{"compound": "bare W(110)", "system": "reaction AlEt3 → AlEt2* + Et* (AlEt3 = triethylaluminium) at a full inhibitor layer of aniline (bound by aniline → C6H6N* + ½ H2; 2.7 per nm²), 1.48 nm² cell", "method": "rev-vdW-DF2//r2SCAN+rVV10", "remark": "not checked against measurements", "reaction energy to the adsorbed products, relative to the separated reactants [eV]": 0.57}
{"compound": "Ru(0001) surface covered by a quarter monolayer of oxygen on hcp sites in a (2×2) pattern", "system": "reaction MoO2Cl2 → MoO2Cl* + Cl* at a full inhibitor layer of aniline (bound by aniline → C6H6N* + ½ H2; 4.0 per nm²), 1.76 nm² cell, gas at 10 Pa", "method": "transition-state theory on optB88-vdW//r2SCAN+rVV10", "remark": "not checked against measurements; from a constrained structure, not a true saddle; the inhibitors move aside, over an unknown barrier; the top may be a constrained point on the way into the layer; with estimated vibrations", "kB T² d ln k/dT for the reaction from the adsorbed state at 400 °C [eV]": 1.44, "log10 k_fwd (k_fwd in s⁻¹, adsorbed reactant) at 400 °C": 1.7, "lg(k_rev/s⁻¹), T = 400 °C": 9.9, "log10(r_fwd / s⁻¹) per site at 400 °C, reverse reaction neglected": -5.9}
{"compound": "(2×1)-O/Mo(110) with 1/2 ML of O at 3-fold sites", "system": "reaction HfCp(NMe2)3 → Hf(NMe2)3* + C5H5* (HfCp(NMe2)3 = (cyclopentadienyl)tris(dimethylamido)hafnium), 1.12 nm² cell", "method": "r2SCAN+rVV10", "remark": "this method missed its lab check on barriers; a higher saddle may lie on the way; crowded by its periodic images; the saddle may be that of another motion", "transition-state energy relative to the adsorbed state [eV]": 1.35, "transition-state energy relative to the separated reactants [eV]": -0.64}
{"compound": "TiN (100), bare", "system": "reaction C2H2N3* + H2 → triazole + H* at a full inhibitor layer of 1,2,4-triazole (bound by triazole → C2H2N3* + ½ H2; 5.6 per nm²), 1.78 nm² cell, gas at 10 Pa", "method": "transition-state theory on rev-vdW-DF2//r2SCAN+rVV10", "remark": "r2SCAN+rVV10 missed its lab check on layers' densities and losses; a higher saddle may lie on the way; the top comes before the co-reactant splits", "kB T² d ln k/dT for the reaction from the adsorbed state at 250 °C [eV]": 1.22, "log10 k_fwd (k_fwd in s⁻¹, adsorbed reactant) at 250 °C": -0.4, "lg(k_rev/s⁻¹), T = 250 °C": 10.9, "log10 of the reactive uptake coefficient at 250 °C": -15.3}
{"compound": "bare NiSi(010), in the setting Pnma, whose b is the shortest axis", "system": "reaction Hf(NMe2)4 → C8H23HfN4* + H* (by C-H scission; Hf(NMe2)4 = tetrakis(dimethylamido)hafnium), 1.13 nm² cell", "method": "r2SCAN+rVV10", "remark": "crowded by its periodic images; the slab has a lower form", "dTS(C–H) of the bond cleaved in the reaction [Å]": 1.66, "lower bound on ν_imag of the transition state [cm-1]": 864}
{"compound": "OH-terminated amorphous HfO2 (6.7 OH nm⁻²)", "system": "reaction OH* + Hhfac → hfac* + H2O (Hhfac = hexafluoroacetylacetone (enol)), 1.19 nm² cell, gas at 10 Pa", "method": "transition-state theory on HSE06-D3(BJ)//r2SCAN+rVV10", "remark": "r2SCAN+rVV10 missed its lab check on sticking probabilities; one patch of a glass that a learned potential made; other bonds change too", "log10 of the site-normalized net reaction rate in s⁻¹ at 250 °C, with competing channels neglected": 4.1, "log10 of the site-normalized net reaction rate in s⁻¹ at 350 °C, with competing channels neglected": 3.9, "log10 of the site-normalized net reaction rate in s⁻¹ at 450 °C, with competing channels neglected": 3.7}
{"compound": "clean Cu(111)", "system": "reaction [C3H2N2]H* + Ru(EtCp)2 → [C3H2N2]Ru(EtCp)* + EtCpH (Ru(EtCp)2 = bis(ethylcyclopentadienyl)ruthenium) at a full inhibitor layer of imidazole (bound by imidazole → C3H3N2* + ½ H2; 6.1 per nm²), 1.48 nm² cell", "method": "optB88-vdW//r2SCAN+rVV10", "remark": "not checked against measurements; from a constrained structure, not a true saddle", "transition-state energy relative to the separated reactants [eV]": 4.29, "transition-state energy relative to the adsorbed state [eV]": 5.13}
{"compound": "beta-Si3N4 (0001) with 6.0 OH and 6.0 NH groups per nm²", "system": "reaction O-[C4H12NSi]* + MoCl5 → O-MoCl4* + [C4H12NSi]Cl at a full inhibitor layer of bis(dimethylamino)dimethylsilane (bound by SiMe2(NMe2)2 + H* → SiC4H12N* + C2H7N; 2.0 per nm²), 1.50 nm² cell, gas at 10 Pa", "method": "transition-state theory on optB88-vdW//r2SCAN+rVV10", "remark": "not checked against measurements; an unconfirmed saddle; the separated products may be too high; the slab has a lower form; with estimated vibrations", "log10 of the site-normalized net reaction rate in s⁻¹ at 250 °C, with competing channels neglected": -28.7, "log10 of the site-normalized net reaction rate in s⁻¹ at 400 °C, with competing channels neglected": -22.5, "log10 of the site-normalized net reaction rate in s⁻¹ at 550 °C, with competing channels neglected": -18.5}
{"compound": "OH-terminated a-WO3 (4.1 OH/nm²) as a model for tungsten native oxide", "system": "reaction C2H5O* + H2 → EtOH + H* at a full inhibitor layer of ethanol (bound by EtOH + OH* → C2H5O* + H2O; 3.4 per nm²), 1.46 nm² cell, gas at 10 Pa", "method": "transition-state theory on HSE06-D3(BJ)//r2SCAN+rVV10", "remark": "r2SCAN+rVV10 missed its lab check on layers' densities and losses; one patch of a glass that a learned potential made", "kB T² d ln k/dT for the reaction from the adsorbed state at 250 °C [eV]": 2.00, "log10 k_fwd (k_fwd in s⁻¹, adsorbed reactant) at 250 °C": -9.0, "lg(k_rev/s⁻¹), T = 250 °C": 4.6, "log10 of the reactive uptake coefficient at 250 °C": -21.4}
{"compound": "amorphous SiO2 with 4.1 OH per nm²", "system": "reaction O-H* + MoCl5 → O-MoCl4* + HCl at a full inhibitor layer of (dimethylamino)dimethyl(3,3,3-trifluoropropyl)silane (bound by SiMe2(C2H4CF3)(NMe2) + H* → SiC5H10F3* + C2H7N; 2.1 per nm²), 1.45 nm² cell", "method": "r2SCAN+rVV10", "remark": "an unconfirmed saddle; one patch of a glass that a learned potential made; the slab has a lower form", "net Bader charge of the reacting Mo atom at the TS [e]": 2.22, "net Bader charge of the reacting Cl atom at the TS [e]": -0.48}
{"compound": "clean C54-TiSi2(001) surface", "system": "tricarbonyl(trimethylenemethane)ruthenium adsorbed on a full inhibitor layer of bis(dimethylamino)dimethylsilane (bound by SiMe2(NMe2)2 → SiC4H12N* + C2H6N*; 1.3 per nm²), 1.57 nm² cell, gas at 10 Pa", "method": "transition-state theory on optB88-vdW//r2SCAN+rVV10", "remark": "not checked against measurements; the adsorbed molecule has taken so much charge that it has all but reacted; the slab has a lower form; with estimated vibrations", "log10 of the equilibrium fractional coverage of the molecular (non-dissociated) precursor state at 250 °C, ignoring its reactions": -1.7}
{"compound": "OH-terminated amorphous Al2O3 (7.2 OH nm⁻²)", "system": "reaction O-[C3H9Si]* + WF6 → O-WF5* + [C3H9Si]F at a full inhibitor layer of (dimethylamino)trimethylsilane (bound by SiMe3(NMe2) + H* → SiC3H9* + C2H7N; 2.7 per nm²), 1.11 nm² cell", "method": "HSE06-D3(BJ)//r2SCAN+rVV10", "remark": "not checked against measurements; one patch of a glass that a learned potential made; the slab has a lower form", "transition-state energy relative to the separated reactants [eV]": 0.67, "transition-state energy relative to the adsorbed state [eV]": 1.12, "reaction energy to the adsorbed products, relative to the separated reactants [eV]": -1.85, "energy of the separated products relative to the separated reactants [eV]": -1.07}
{"compound": "disordered RuO2 layer on Ru(0001), with 3.8 OH per nm² (a model of ruthenium's native oxide)", "system": "reaction hexyne → C6H9* + H* (by C-H scission; hexyne = 3-hexyne), 1.57 nm² cell, gas at 10 Pa", "method": "transition-state theory on r2SCAN+rVV10", "remark": "this method missed its lab check on sticking probabilities; one patch of a glass that a learned potential made; with estimated vibrations", "log10(ν / s⁻¹) of the reaction out of the adsorbed state at 250 °C": 13.8, "log10 k_fwd (k_fwd in s⁻¹, adsorbed reactant) at 250 °C": 2.3}
{"compound": "TiC (100), bare", "system": "tricarbonyl(trimethylenemethane)ruthenium adsorbed on a full inhibitor layer of butanethiol (bound by BuSH → C4H9S* + H*; 2.5 per nm²), 1.21 nm² cell, gas at 10 Pa", "method": "transition-state theory on optB88-vdW//r2SCAN+rVV10", "remark": "not checked against measurements; with estimated vibrations", "log10 of the equilibrium fractional coverage of the molecular (non-dissociated) precursor state at 250 °C, ignoring its reactions": -6.7}
{"compound": "amorphous MoO3 with 4.1 × 10¹⁴ OH/cm² (model of Mo native oxide)", "system": "reaction [C2H5O]* + Ru(tmm)(CO)3 → [C2H5O]Ru(tmm)(CO)2* + CO (Ru(tmm)(CO)3 = tricarbonyl(trimethylenemethane)ruthenium) at a full inhibitor layer of ethanol (bound by EtOH + OH* → C2H5O* + H2O; 3.4 per nm²), 1.46 nm² cell, gas at 10 Pa", "method": "transition-state theory on r2SCAN+rVV10", "remark": "not checked against measurements; a higher saddle may lie on the way; a structure isn't fully relaxed; no saddle was found; one patch of a glass that a learned potential made; the products lie above the transition state; with estimated vibrations", "log10 of the site-normalized net reaction rate in s⁻¹ at 150 °C, with competing channels neglected": -13.4, "log10 of the site-normalized net reaction rate in s⁻¹ at 250 °C, with competing channels neglected": -10.5, "log10 of the site-normalized net reaction rate in s⁻¹ at 350 °C, with competing channels neglected": -8.5}
{"compound": "AlN(0001), with NH2 on three in four of the top Al atoms and NH3 on the rest, carrying the product of Mo(MeCp)(CO)2(NO) → Mo(MeCp)(CO)(NO)* + CO", "system": "reaction Mo(MeCp)(CO)(NO)* + H2 → MoH(CO)(NO)* + MeCpH, 1.00 nm² cell, gas at 10 Pa", "method": "transition-state theory on r2SCAN+rVV10", "remark": "not checked against measurements; other bonds change too; the adsorbed and transition states count from slightly different forms of the surface; the polar slab has an unscreened field; the reference surface relaxed to a lower form", "log10 of the site-normalized net reaction rate in s⁻¹ at 150 °C, with competing channels neglected": -13.3, "log10 of the site-normalized net reaction rate in s⁻¹ at 250 °C, with competing channels neglected": -9.9, "log10 of the site-normalized net reaction rate in s⁻¹ at 350 °C, with competing channels neglected": -7.7, "log10 of the site-normalized net reaction rate in s⁻¹ at 450 °C, with competing channels neglected": -6.2}
{"compound": "hydroxylated w-ZnO(0001) with 5.6 bridging OH nm⁻²", "system": "(cyclopentadienyl)tris(dimethylamido)hafnium adsorbed, 1.08 nm² cell", "method": "rev-vdW-DF2//r2SCAN+rVV10", "remark": "not checked against measurements; a lower, reacted state exists; includes a rearrangement of the surface; the adsorbed molecule has a nearly broken bond; the polar slab has an unscreened field", "molecular E_ads, negative for exothermic adsorption [eV]": -1.85}
{"compound": "clean Co(0001)", "system": "MoCl5 adsorbed on a full inhibitor layer of butylphosphonic acid (bound by BuPO3H2 → PC4H10O3* + ½ H2; 5.4 per nm²), 1.47 nm² cell, gas at 10 Pa", "method": "transition-state theory on r2SCAN+rVV10", "remark": "not checked against measurements; the adsorbed precursor is ionized, so this holds only at about one per cell; with estimated vibrations", "log10 of the equilibrium fractional coverage of the molecular (non-dissociated) precursor state at 400 °C, ignoring its reactions": -6.5}